formula	method	theoretical Kane energy EP of the lowest direct interband transition [eV]
double perovskite Ba2YSbO6	r2SCAN	0.00